First-principles data

formula & system & method & remark & log10 of the rate constant from the adsorbed state in s⁻¹ at 250 °C \\
\hline
bare Co(0001) surface & reaction [C5H14NSi]* + CoCp2 → C5H5* + [C5H14NSi]Co(C5H5)* (CoCp2 = bis(cyclopentadienyl)cobalt) at a full inhibitor layer of (dimethylamino)trimethylsilane (bound by SiMe3(NMe2) → SiC5H14N* + ½ H2; 2.0 per nm²), cell footprint 1.47 nm², gas pressure set to 10 Pa & transition-state theory on optB88-vdW//r2SCAN+rVV10 & not checked against measurements; from a constrained structure, not a true saddle; its electronic state is in doubt; with estimated vibrations & -13.9 \\
model SiOCH: methylated a-SiO2, 2.8 Si-CH3 nm⁻², 1.4 OH nm⁻² & reaction [C2H3O2]* + Ru(EtCp)2 → EtCp* + [C2H3O2]Ru(EtCp) (Ru(EtCp)2 = bis(ethylcyclopentadienyl)ruthenium) at a full inhibitor layer of acetic acid (bound by AcOH + OH* → C2H3O2* + H2O; 0.7 per nm²), cell footprint 1.45 nm², gas pressure set to 10 Pa & transition-state theory on ωB97M-V//r2SCAN+rVV10 & not checked against measurements; a higher saddle may lie on the way; from a constrained structure, not a true saddle; one patch of a glass that a learned potential made; the slab may have a lower form; with estimated vibrations & -18.1 \\
bare W(110) surface & reaction HfCl4 → HfCl3* + Cl* at a full inhibitor layer of diethyl disulfide (bound by Et2S2 → 2 C2H5S*; 2.7 per nm²), cell footprint 1.48 nm², gas pressure set to 10 Pa & transition-state theory on optB88-vdW//r2SCAN+rVV10 & not checked against measurements; from a constrained structure, not a true saddle; the inhibitors move aside, over an unknown barrier; the top may be a constrained point on the way into the layer; with estimated vibrations & 7.9 \\
amorphous HfO2 with 6.7×10¹⁴ OH/cm² & reaction O-H* + HfCp2Cl2 → O-Hf(C5H5)2Cl* + HCl (HfCp2Cl2 = dichlorobis(cyclopentadienyl)hafnium) at a full inhibitor layer of acetylacetone (enol) (bound by Hacac + OH* → C5H7O2* + H2O; 3.3 per nm²), less one molecule per cell,, cell footprint 1.19 nm², gas pressure set to 10 Pa & transition-state theory on rev-vdW-DF2//r2SCAN+rVV10 & not checked against measurements; a higher saddle may lie on the way; from a constrained structure, not a true saddle; one patch of a glass that a learned potential made; the true top may be higher; with estimated vibrations & -17.8 \\